formula & case & theory & remark & binding energy (positive if bound) relative to interstitial H 5.1 Å into the GaN (Fermi level at the VBM of GaN) [eV] \\
\hline
an N vacancy with added H near the interface of Al2O3 on GaN(0001) & 0.9 Å into the GaN from interface 2, the N face, (000-1), of GaN against Al2O3 & r²SCAN & one site in one model; a lower state of another sort isn't counted; the passivant doesn't stay bonded at the defect; an unsure charge correction; not checked against measurements & 1.22 \\